Calculations on Mg4TeSe2S (Pmn21) with r2SCAN, on the structure from r2SCANh, of the electrons alone, at long wavelengths yield a r2SCAN refractive index of 2.091 and a r2SCAN birefringence of 0.032.

With r2SCAN, on the structure from r2SCANh, of the electrons alone, at long wavelengths, we obtain for the lead titanium oxide Pb$_{3}$TiO$_{5}$ (P2$_{1}$, No. 4) a r2SCAN refractive index of 2.235 and a r2SCAN birefringence of 0.089.